ZrTi2In5 (space group I4/mmm, no. 139), neutral zirconium on the indium site (Zr_In) (next to 6 In, 4 Ti and 2 Zr), 32-atom cell, from the pure elements; r²SCAN; formation energy E_f 0.52 eV
Cd3Zn2S2Te3 (space group Cm); mBEEF; calculated max. energy gap near E_F 0.495 eV; calculated HOMO-LUMO gap 0.495 eV
BeCu2Cl4 (space group I-42m, no. 121); r²SCAN+D4; calculated max. energy gap near E_F 2.586 eV; calculated HOMO-LUMO gap 2.586 eV
Sn5Ge5Si6 (space group P1), neutral Sn-on-Ge antisite (site 1 of 5), 32-atom cell, from the pure elements; PBEsol+D3(BJ) (remark: doubtful: it includes the strain energy of another functional's geometry); formation energy E_f -0.07 eV
Ca2CrPO7 (space group Cm, no. 8); r²SCAN; length of lattice vector a 7.054 angstrom; b-axis lattice constant 9.157 angstrom; length of lattice vector c 4.787 angstrom
CrP2, (100) film, about 7 Å thick; r²SCAN; E_vac − E_F 4.69 eV
Pt2SSe3 (space group P3m1), neutral S interstitial, 24-atom cell; r²SCAN+D3(BJ); maximum host-atom displacement 1.176 angstrom
(1 0 0) ordered Cd0.6Zn0.4S surface (space group C2, no. 5), 17.9 Å film; PBEsol; VBM depth below vacuum 6.04 eV
Ti2PtSi2 (space group P4/mbm); r²SCAN; C33 224.6 GPa; C44 121.1 GPa; polycrystalline Poisson's ratio ν (Hill average) 0.258; longitudinal sound speed in the polycrystalline material 6.394 km/s; aggregate shear-wave velocity V_S 3.650 km/s; Debye temperature Θ_D from the average sound velocity 493.1 K
Cd2Zn4S3Te3 (space group P3m1, no. 156), neutral vacancy on the sulfur sublattice (V_S) (next to 4 Zn), 48-atom cell, from the pure elements; vdW-DF3-opt2 (remark: doubtful: it includes the strain energy of another functional's geometry); formation energy E_f 3.15 eV
In2Ga3P3S3 (space group Pm, no. 6), neutral vacancy on the phosphorus sublattice (V_P) (next to 4 Ga), 33-atom cell; DD-RSH-CAM (remark: doubtful: the k-mesh, or the interpolation on it, may be too coarse); calculated max. energy gap near E_F 1.165 eV; net spin magnetic moment per cell 0.000 μB; maximum local spin moment 0.000 μB
(1 0 1) Mn2AgAl3 surface (space group P4/mmm, no. 123), 10.7 Å film; MS-B86bl (remark: doubtful: it includes the strain energy of another functional's geometry); surface energy 1.58 J/m²